SevenNet-l3i5 (machine-learned potential) gives F_O (next to 3 Mg and 1 Zn) in trigonal ordered Mg0.5Zn0.5O (No. 156) (1 in 18) an energy of substitution of -0.15 eV.